Calculated properties

The (10-10) surface of Mn3Rh2Pt (space group P-3m1) (11.1 Å film) was studied in PBEsol, where its surface energy per unit area equals 2.4 J/m².
Substitutional nitrogen on the oxygen site (N_O) (site 2 of 2) in LuGe₂TaO₈ (space group I4̄) (sublattice concentration 1/16) was studied in HSE06, where its a equals 4.858 Å, its lattice parameter c equals 10.64 Å, its mean shortest interatomic distance from the doping site equals 1.824 Å and its relative change in mean atomic volume equals 0.936 %.
Within PBEsol, LaCo₂SiP (space group I4mm) is found to have an a of 3.931 Å and a lattice parameter c of 9.826 Å.
Within HISS, the neutral cobalt vacancy (V_Co) in TiIrCoAl (space group P4mm) (32 atoms per supercell) is found to have a DOS spin polarization near E_F of 79.64 % and a largest local magnetic moment (spin contribution) of 1.645 Bohr magnetons.
HfTiNi₂ (space group R3̄m) was studied in r2SCAN, where its N(E) within ~0.2 eV of E_F equals 0.620 states/eV per atom and its average band velocity magnitude at E_F equals 2.530 10⁵ m/s.
Within r2SCAN, Fe₂CoPt (space group I4̄m2) is found to have a net magnetic moment μ of 2.1 μB per atom.
the (001) NaIBr₃ surface (space group P1̄) (16.1 Å thick layer) was studied in TM, where its calculated smallest direct gap equals 1.982 eV.
Neutral tungsten on the selenium site (W_Se) (next to 2 Mo and 1 W) in WMo₃Se₄Te₄ (space group Pmm2) (24-atom supercell, referenced to the pure elements) was studied in rVV10, where its E_f equals 5.1 eV.